Task: estimate the DD-r²SCAN result for a molybdenum-for-aluminum substitution (Mo_Al) in wurtzite AlN (spin-polarized, total moment 0 μB at charge state +3 and 1 μB at charge state +2) (remark: such values missed their lab check).
Answer: relaxation energy (charge +3, from the geometry of charge +2) 0.82 eV, Huang Rhys factor (charge +3, from the geometry of charge +2) 11, effective phonon energy (charge +3, along the +3/+2 configuration coordinate) 64 meV, relaxation energy (charge +2, from the geometry of charge +3) 0.82 eV, Huang Rhys factor (charge +2, from the geometry of charge +3) 12 and effective phonon energy (charge +2, along the +3/+2 configuration coordinate) 62 meV

Q: What does HSE06 give for the hydrogen-tantalum pair (H_i–Ta_Hf) in monoclinic HfO2 (space group P21/c, No. 14) (spin state with total moment 1 μB for defect charge -1 and 2 μB for defect charge -2, metastable form of the defect at charge -1) (remark: the pair isn't bound at some charges; such values missed their lab check)?
A: The relaxation energy (charge -1, from the geometry of charge -2) is 0.88 eV, the Huang Rhys factor (charge -1, from the geometry of charge -2) is 19, the effective phonon energy (charge -1, along the -1/-2 configuration coordinate) is 39 meV, the relaxation energy (charge -2, from the geometry of charge -1) is 0.78 eV, the Huang Rhys factor (charge -2, from the geometry of charge -1) is 17 and the effective phonon energy (charge -2, along the -1/-2 configuration coordinate) is 36 meV.

Task: estimate the HSE06 result for the lithium-nitrogen pair (Li_i–N_O) in low quartz (SiO2) (spin-polarized, total moment 1 μB at charge state +1 and 0 μB at charge state 0) (remark: such values missed their lab check).
Answer: relaxation energy (charge +1, from the geometry of charge 0) 1.32 eV, Huang Rhys factor (charge +1, from the geometry of charge 0) 24, effective phonon energy (charge +1, along the +1/0 configuration coordinate) 47 meV, relaxation energy (charge 0, from the geometry of charge +1) 1.39 eV, Huang Rhys factor (charge 0, from the geometry of charge +1) 23 and effective phonon energy (charge 0, along the +1/0 configuration coordinate) 52 meV

Q: What does DD-r²SCAN give for C on Si's site next to a vacancy of N in β-Si3N4 (space group P63/m) (on the N site with 3 Si neighbours at a mean 1.73 Å, net spin 1 μB at charge +2 and 0 μB at charge +1) (remark: one charge is never the lowest (negative U); such values missed their lab check)?
A: The relaxation energy (charge +2, from the geometry of charge +1) is 1.49 eV, the Huang Rhys factor (charge +2, from the geometry of charge +1) is 38, the effective phonon energy (charge +2, along the +2/+1 configuration coordinate) is 35 meV, the relaxation energy (charge +1, from the geometry of charge +2) is 1.79 eV, the Huang Rhys factor (charge +1, from the geometry of charge +2) is 35 and the effective phonon energy (charge +1, along the +2/+1 configuration coordinate) is 47 meV.

Q: What does r2SCAN give for the oxygen-carbon pair (O_i–C_i) in 4H-SiC (space group P63mc, No. 186) (spin state with total moment 0 μB for defect charge 0 and 1 μB for defect charge -1, metastable form of the defect at charge 0) (remark: such values missed their lab check)?
A: The relaxation energy (charge 0, from the geometry of charge -1) is 0.43 eV, the Huang Rhys factor (charge 0, from the geometry of charge -1) is 5.4, the effective phonon energy (charge 0, along the 0/-1 configuration coordinate) is 74 meV, the relaxation energy (charge -1, from the geometry of charge 0) is 0.45 eV, the Huang Rhys factor (charge -1, from the geometry of charge 0) is 5.4 and the effective phonon energy (charge -1, along the 0/-1 configuration coordinate) is 77 meV.

Task: estimate the r2SCAN result for interstitial Pt in alpha-Al2O3 (space group R-3c) (net spin 0 μB at charge 0 and 1 μB at charge -1, in a metastable form at charge 0) (remark: one charge is never the lowest (negative U); from an extrapolated curve; such values missed their lab check).
Answer: relaxation energy (charge -1, from the geometry of charge 0) 2.29 eV

Task: estimate the HISS result for a tantalum-for-hafnium substitution (Ta_Hf) in ordered Hf0.5Zr0.5O2 (space group Pc, No. 7) (spin-polarized, total moment 2 μB at charge state -1 and 1 μB at charge state -2) (remark: one charge is never the lowest (negative U); from an extrapolated curve; such values missed their lab check).
Answer: relaxation energy (charge -2, from the geometry of charge -1) 2.11 eV and Huang Rhys factor (charge -2, from the geometry of charge -1) 83

Task: estimate the r2SCAN result for the carbon-carbon pair (C_Si–C_Si) in diamond cubic Si (space group Fd-3m, No. 227) (spin-polarized, total moment 0 μB at charge state 0 and 1 μB at charge state -1) (remark: the spin is unsure; may be a broken-symmetry spin state; the pair isn't bound at some charges; such values missed their lab check).
Answer: relaxation energy (charge 0, from the geometry of charge -1) 0.05 eV, Huang Rhys factor (charge 0, from the geometry of charge -1) 1.7, effective phonon energy (charge 0, along the 0/-1 configuration coordinate) 32 meV, relaxation energy (charge -1, from the geometry of charge 0) 0.05 eV, Huang Rhys factor (charge -1, from the geometry of charge 0) 1.7 and effective phonon energy (charge -1, along the 0/-1 configuration coordinate) 32 meV

Task: estimate the DD-r²SCAN result for a rhenium-for-zinc substitution (Re_Zn) in zincite (ZnO) (spin-polarized, total moment 2 μB at charge state +3 and 3 μB at charge state +2) (remark: from an extrapolated curve; such values missed their lab check).
Answer: relaxation energy (charge +2, from the geometry of charge +3) 1.48 eV and Huang Rhys factor (charge +2, from the geometry of charge +3) 49

Task: estimate the r2SCAN result for the fluorine-phosphorus pair (F_i–P_N) in wurtzite GaN (space group P63mc, No. 186) (spin state with total moment 0 μB for defect charge +3 and 1 μB for defect charge +2, metastable form of the defect at charge +3) (remark: it has rearranged away from the named sites; one charge is never the lowest (negative U); one charge would lose its carrier to a band; such values missed their lab check).
Answer: relaxation energy (charge +3, from the geometry of charge +2) 0.46 eV, Huang Rhys factor (charge +3, from the geometry of charge +2) 16, effective phonon energy (charge +3, along the +3/+2 configuration coordinate) 22 meV, relaxation energy (charge +2, from the geometry of charge +3) 0.62 eV, Huang Rhys factor (charge +2, from the geometry of charge +3) 19 and effective phonon energy (charge +2, along the +3/+2 configuration coordinate) 28 meV

Task: estimate the DD-r²SCAN result for Re on In's site in bixbyite In2O3 (space group Ia-3) (on the In site with 6 O neighbours at a mean 2.19 Å, net spin 0 μB at charge +4 and 1 μB at charge +3) (remark: such values missed their lab check).
Answer: relaxation energy (charge +4, from the geometry of charge +3) 0.83 eV, Huang Rhys factor (charge +4, from the geometry of charge +3) 18, effective phonon energy (charge +4, along the +4/+3 configuration coordinate) 42 meV, relaxation energy (charge +3, from the geometry of charge +4) 0.85 eV, Huang Rhys factor (charge +3, from the geometry of charge +4) 18 and effective phonon energy (charge +3, along the +4/+3 configuration coordinate) 41 meV

Q: What does r2SCAN give for the vacancy-carbon pair (Va_As–C_As) in zincblende GaAs (spin state with total moment 0 μB for defect charge 0 and 1 μB for defect charge -1, metastable form of the defect at charge 0) (remark: one charge is never the lowest (negative U); such values missed their lab check)?
A: The relaxation energy (charge 0, from the geometry of charge -1) is 0.34 eV, the Huang Rhys factor (charge 0, from the geometry of charge -1) is 30, the effective phonon energy (charge 0, along the 0/-1 configuration coordinate) is 11 meV, the relaxation energy (charge -1, from the geometry of charge 0) is 0.44 eV, the Huang Rhys factor (charge -1, from the geometry of charge 0) is 36 and the effective phonon energy (charge -1, along the 0/-1 configuration coordinate) is 12 meV.

Task: estimate the DD-r²SCAN result for a gold-for-germanium substitution (Au_Ge) in rutile GeO2 (spin state with total moment 0 μB for defect charge +1 and 1 μB for defect charge 0, metastable form of the defect at charge 0) (remark: such values missed their lab check).
Answer: relaxation energy (charge +1, from the geometry of charge 0) 1.19 eV, Huang Rhys factor (charge +1, from the geometry of charge 0) 17, effective phonon energy (charge +1, along the +1/0 configuration coordinate) 65 meV, relaxation energy (charge 0, from the geometry of charge +1) 1.18 eV, Huang Rhys factor (charge 0, from the geometry of charge +1) 18 and effective phonon energy (charge 0, along the +1/0 configuration coordinate) 60 meV

Q: What does HSE06 give for antisite arsenic on the boron sublattice (As_B) in cubic BAs (space group F-43m, No. 216) (spin-polarized, total moment 1 μB at charge state +1 and 0 μB at charge state 0) (remark: such values missed their lab check)?
A: The relaxation energy (charge +1, from the geometry of charge 0) is 0.06 eV, the Huang Rhys factor (charge +1, from the geometry of charge 0) is 1.8, the effective phonon energy (charge +1, along the +1/0 configuration coordinate) is 32 meV, the relaxation energy (charge 0, from the geometry of charge +1) is 0.06 eV, the Huang Rhys factor (charge 0, from the geometry of charge +1) is 1.8 and the effective phonon energy (charge 0, along the +1/0 configuration coordinate) is 31 meV.

Task: estimate the DD-r²SCAN result for a ruthenium-for-gallium substitution (Ru_Ga) in CuAu-I ordered In0.5Ga0.5As (space group P-4m2, No. 115) (spin-polarized, total moment 0 μB at charge state +1 and 1 μB at charge state 0) (remark: such values missed their lab check).
Answer: relaxation energy (charge +1, from the geometry of charge 0) 0.18 eV, Huang Rhys factor (charge +1, from the geometry of charge 0) 14, effective phonon energy (charge +1, along the +1/0 configuration coordinate) 12 meV, relaxation energy (charge 0, from the geometry of charge +1) 0.17 eV, Huang Rhys factor (charge 0, from the geometry of charge +1) 13 and effective phonon energy (charge 0, along the +1/0 configuration coordinate) 12 meV

Q: What does DD-r²SCAN give for a zirconium-for-gallium substitution (Zr_Ga) in zincblende GaP (space group F-43m, No. 216) (spin-polarized, total moment 0 μB at charge state +1 and 1 μB at charge state 0) (remark: such values missed their lab check)?
A: The relaxation energy (charge +1, from the geometry of charge 0) is 0.10 eV, the Huang Rhys factor (charge +1, from the geometry of charge 0) is 3.9, the effective phonon energy (charge +1, along the +1/0 configuration coordinate) is 23 meV, the relaxation energy (charge 0, from the geometry of charge +1) is 0.10 eV, the Huang Rhys factor (charge 0, from the geometry of charge +1) is 3.8 and the effective phonon energy (charge 0, along the +1/0 configuration coordinate) is 23 meV.